Calculated properties

With GLLB-SC, we obtain for rutile SnO2 [P42/mnm] a hole conductivity effective mass (directional harmonic mean) of 1.775 m0.
With LDA, we obtain for RbScTe2 [R-3m] a ΘD (elastic) of 221.6 K.
With LDA, we obtain for Ag2MnSnS4 [I-4] a maximum local spin moment of 3.928 μB.
Calculations on BaSeI [Immm] with PBEsol yield a ΘD (elastic) of 117.3 K.